DFT results

Task: estimate the r2SCAN result for the orthorhombic La6PtAg5(001) surface (#65) (outermost layer 3 La, subsurface PtAg2).
Answer: vacuum work function 3.00 eV

Q: What does HSE06 give for a N substitutional on Te (NTe) in tetragonal BaTe2 (#140)?
A: The (0/−1) acceptor level above the valence band is 0.31 eV and the (0/−1) acceptor level below the conduction band is 0.81 eV.

Q: What does r2SCAN give for a neutral Zn-site vacancy (VZn) in monoclinic MgZn3S4 (#6) (site 1a at 0.5 0 0.66, Zn-rich)?
A: The E_f is 4.74 eV.

Q: What does r2SCAN give for the (100) surface of CaMgNi4 (F-43m) (ending in half a plane of Ca over 2 Ni)?
A: The γ_surf is 1.54 J/m².